DFT results

formula, case, functional, remark, result
gallium on the arsenic site near the HfO2/GaAs(110) interface, "1.1 Å from interface 1 toward the GaAs bulk, top (110) GaAs/HfO2 boundary, bonds to 3 Ga + 1 Hf", r²SCAN, one site in one model; one charge is only metastable; the same calculation in HSE06 missed its lab check, +2/+1 trap level above the GaAs valence band edge -0.59 eV; +1/0 trap level above the GaAs valence band edge -0.36 eV
Ga vacancy near the interface of Al2O3 on the Ga-terminated surface of GaAs(001), "IF 1, upper cation-terminated (001) GaAs face against Al2O3, depth 0.8 Å in GaAs, NN: 2 As, 2 O", r²SCAN, one site in one model; one charge is only metastable; the same calculation in HSE06 missed its lab check, 0/-1 trap level above the GaAs valence band edge -0.35 eV; -1/-2 trap level above the GaAs valence band edge 0.93 eV; -2/-3 trap level above the GaAs valence band edge 1.06 eV